Calculated properties

Formula & Symmetry & Case & Method & Remark & Result \\
\hline
hexagonal Ti₂InN(10-10) surface & P6₃/mmc & - & r2SCAN & - & E_vac − EF 3.86 eV \\
orthorhombic Ag₂BeSiO₄ & C222₁ & - & HSE06 & - & n-type DOS effective mass md* at the HSE06 level 0.47 m_e; HSE06 Fermi surface complexity factor for electrons 1; minimum eigenvalue of the electron effective mass tensor at the HSE06 level 0.37 m_e; effective mass m* of electrons along the axis of largest mass from the HSE06 hybrid functional 0.55 m_e; assured Nv*K* for electrons (HSE06) 1; assured conduction-band density of states effective mass at the HSE06 level 0.47 m_e \\
tetragonal MgBeTe₂ & I-42d & temperature: 300 & r2SCAN+rVV10 & - & phonon thermal conductivity along the c axis at 300 K from r2SCAN Boltzmann transport calculations 14.21 W/(m K) \\
hexagonal Hf₃V₄N₈(10-10) surface & P6₃/mmc & - & r2SCAN & - & surface energy γ 2.32 J/m² \\
Ba3Y2ScTi3N9 & C2/c & - & HSEsol & - & total magnetic moment per atom 0.00 μB per atom \\
monoclinic VMoO₅F & P2₁ & - & r2SCAN & - & calculated band-gap energy 1.94 eV \\
Zr2NbAl & Cmcm & - & r2SCAN & - & atomic volume 19.8 Å3/atom \\
IrCuAl3 & P3m1 & - & r2SCAN & - & total magnetic moment per atom 0.00 μB per atom \\
TiFeCoAl & F-43m & - & r2SCAN & - & total magnetic moment per atom 0.00 μB per atom \\
rhombohedral Sn₃As₂ & R-3m & - & r2SCAN & - & Fermi velocity (RMS average) 9.53 10⁵ m/s; intraband plasma frequency for a-axis polarisation 4.76 eV; b-axis plasma frequency 4.76 eV; plasma energy along the c direction 5.64 eV \\
monoclinic Ba₂SrC₄N₂ & P2₁/c & - & HSE06 & - & calculated band-gap energy 2.98 eV \\
trigonal KAl₃SnP₄ & P3m1 & temperature: 300 & r2SCAN+rVV10 & - & largest eigenvalue of κ_lat (r2SCAN, phonon BTE, T = 300 K) 15.17 W/(m K); κL (avg., isotopically pure, 300 K, r2SCAN-BTE) 11.39 W/(m K); fractional four-phonon contribution to the inverse lifetime of heat-carrying phonons at 300 K from Boltzmann transport theory at the r2SCAN level 12.8 %; phonon mean-free-path at a normalised accumulated thermal conductivity of 0.5 at 300 K (Peierls–Boltzmann equation, r²SCAN) 29.5 nm; lattice thermal conductivity κa at 300 K from r2SCAN BTE calculations 15.17 W/(m K); κph(300 K) parallel to b from the Peierls–Boltzmann equation at the r²SCAN level 15.17 W/(m K) \\
MgSnP2 & P41212 & - & r2SCAN & - & total magnetic moment per atom 0.00 μB per atom \\
tetragonal CuPdO₂ & P4₂/mmc & temperature: 300 & Boltzmann equation in r2SCAN+U & without scattering by spins & average κ_lat (r2SCAN+U, 300 K) 52.5 W/(m K); κ_lat along the lowest-conductivity axis (T = 300 K, BTE, r²SCAN+U) 51.99 W/(m K); κL,max/κL,min at 300 K from the r²SCAN+U phonon BTE 1.03 \\
cubic LiTaCoGa & F-43m & - & r2SCAN+rVV10 & - & B0 174 GPa \\
CuAl2-type FeSn₂ & - & - & r2SCAN & - & B0 82 GPa \\